Simulation summary

Calculations on YSc4CO4 (No. 87) with DFT-r2SCAN yield a calculated band gap of 0.00 eV.
With DFT-PBE, we obtain for BaAg2Si2 (No. 139) a calculated band gap of 0.00 eV.
Calculations on PbCrO4 (I41/a) with DFT-HSE06 yield a calculated band gap of 2.57 eV. When PbCrO4 (P21/c) is measured, the band gap is 2.3 eV.
Calculations on CaNiH3 (No. 221) with r2SCAN+rVV10 yield a calculated band gap of 0.00 eV.
Calculations on KZn4P3 (No. 166) with DFT-HSE06 yield a calculated band gap of 1.19 eV.
With DFT-HSE06, we obtain for CuMg2O2Cl (No. 166) a calculated band gap of 3.65 eV.
Calculations on BaLu2Te4 (No. 62) with DFT-HSE06 yield a calculated band gap of 1.33 eV.
Calculations on ordered Rb0.5Na0.5BO2 (No. 155) with DFT-r2SCAN yield a calculated band gap of 4.45 eV.